Simulation summary

1. Al(CH3CH(CH2)CH3)2I(ads) on aluminum/scandium-terminated Al3Sc(111): rev-vdW-DF2 (remark: an adsorbate has partly split; some starts fell apart, so it may be short-lived) longest C-C bond length within the adsorbate 1.55 Å, Al-I bond length within the adsorbate 3.11 Å
2. cyclo[CH2CH2CH2CH2CH2] adsorbed on Si-terminated C54-TiSi2(111): rev-vdW-DF2 longest C-C bond length within the adsorbate 1.55 Å
3. cyclo[CH2CH2CH2CH2CHCH](ads) on TiN(100), N/Ti-terminated: rev-vdW-DF2 longest C-C bond length within the adsorbate 1.53 Å
4. NiCp(NO) adsorbed on Al/Ni-terminated NiAl(110): rev-vdW-DF2 longest C-C bond length within the adsorbate 1.44 Å, Ni-N bond length within the adsorbate 1.84 Å, N-O bond length within the adsorbate 1.42 Å
5. Ti(N(CH3)2)Cp adsorbed on Si-terminated TiSi(210) (axes b < c < a): rev-vdW-DF2 longest C-C bond length within the adsorbate 1.43 Å
6. CH3CH(CH3)CH(CH3)CH3_ads on ruthenium (0001): rev-vdW-DF2 longest C-C bond length within the adsorbate 1.54 Å, C-H bond length within the adsorbate 1.14 Å
7. Ni(iPr-dad)2 adsorbed on Ni/Si-terminated NiSi(111) precovered with 13.0 Si per nm², 1.54 nm² cell, iPr-dad: 1,4-diisopropyl-1,4-diazabutadiene: rev-vdW-DF2 (remark: the search may have missed a lower arrangement of the layer) longest C-C bond length within the adsorbate 1.53 Å, longest Ni-N bond length within the adsorbate 1.92 Å, longest C-N bond length within the adsorbate 1.48 Å
8. Al(N(CH3)2)Cp adsorbed on Al-terminated γ-TiAl(110): rev-vdW-DF2 longest C-C bond length within the adsorbate 1.46 Å
9. cyclo-CH2CH2CH2CH2CH2 adsorbed on Rh(111): rev-vdW-DF2 longest C-C bond length within the adsorbate 1.55 Å
10. Al(N(CH3)2)Cp adsorbed on Al/Co-terminated CoAl(110): rev-vdW-DF2 longest C-C bond length within the adsorbate 1.52 Å, Al-C bond length within the adsorbate 2.18 Å